DFT results

We ran r²SCAN+rVV10 on a wurtzite Al$_{0.67}$Sc$_{0.33}$N(0001) capacitor with short-circuited Pt(111) electrodes (8 cation planes thick, ordered alloy with zigzag chains of the rarer cation, at +1% biaxial strain, fcc Pt strained to fit the film, abrupt single-domain model, at the interface that the polarization points away from) (remark: not checked against measurements) and found that its surface density of contacts between the film's N and the electrode's Pt is 10.6 per nm², its shortest N(film)–Pt(electrode) distance is 2.09 Å, its ⟨d⟩ of N(film)–Pt(electrode) contacts is 2.12 Å, its surface density of contacts between the film's Sc and the electrode's Pt is 14.2 per nm², its shortest Sc(film)–Pt(electrode) distance is 2.66 Å and its ⟨d⟩ of Sc(film)–Pt(electrode) contacts is 3.31 Å.